Calculations on Ag2CuBrCl3 [R-3m] with r2SCAN yield a closest Cu–Cl contact distance of 2.27 angstrom, a closest Cu–Br contact distance of 2.44 angstrom and a closest Ag–Cl contact distance of 2.73 angstrom.